First-principles data

formula & space group & case & method & remark & surface energy γ [J m-2] \\
\hline
Ti$_2$VGa(111) surface & F$\bar{4}$3m & - & r²SCAN & - & 1.89 \\
Na2HgSn & P63/mmc & (11-20) surface & r2SCAN+rVV10 & - & 0.53 \\
KGeH$_3$(001) surface & Pnma & - & r²SCAN & - & 0.18 \\
RbK5Si6B18 & P3m1 & (01-12) surface & r²SCAN & may be polar & 1.44 \\
MnO(213) surface & I$\bar{4}$m2 & - & r2SCAN+U & may be polar & 1.32 \\
SnGeS$_3$(100) surface & P2$_1$/c & - & r2SCAN+rVV10 & - & 0.17 \\
Hg$_2$TeI$_2$(210) surface & I$\bar{4}$2d & - & r2SCAN+rVV10 & - & 0.12 \\
cristobalite-type PON(101) surface & I2$_1$2$_1$2$_1$ & - & r²SCAN & - & 1.27 \\
Ba3Ta4O12 & P4/mmm & (210) surface & r²SCAN & - & 1.17 \\
Co$_3$NiPt$_4$(100) surface & P4/mmm & - & r²SCAN & - & 2.16 \\
TaMn(110) surface & Pm$\bar{3}$m & nonmagnetic calculation & r²SCAN & - & 3.32 \\
Co$_3$Ni$_3$C(0001) surface & P$\bar{3}$m1 & - & GGA-PBEsol & - & 0.28 \\
Nb$_2$Mn(101) surface & P4$_2$/mnm & - & r²SCAN & - & 2.39 \\
MnFeB(11$\bar{2}$1) surface & P6$_3$mc & nonmagnetic calculation & GGA-PBEsol & - & 3.43 \\
Cr$_5$Si$_3$(10$\bar{1}$1) surface & P6$_3$/mcm & - & GGA-PBEsol & - & 2.73 \\
ordered CuI$_{0.75}$Br$_{0.25}$(001) surface & Cm & - & r²SCAN & - & 0.02 \\
Al$_3$VO$_7$(201) surface & C2 & - & r²SCAN & - & 1.27 \\
Nb$_6$WBi(001) surface & P4/nmm & - & r²SCAN & - & 0.14 \\
NiAs-type FeSb(11$\bar{2}$2) surface & - & - & r²SCAN & - & 0.65 \\
TiMnH(0001) surface & R3 & - & r²SCAN & - & 1.28 \\
Co$_2$Rh(20$\bar{2}$1) surface & P6$_3$/mmc & - & r²SCAN & - & 2.42 \\
B20 NiSi & P213 & (210) surface, no spin & r²SCAN & - & 1.00 \\
zircon (ZrSiO$_4$) & - & (100) surface plane & r²SCAN & - & 1.08 \\
MnFeCo(001) surface & I4mm & - & r²SCAN & - & 1.70 \\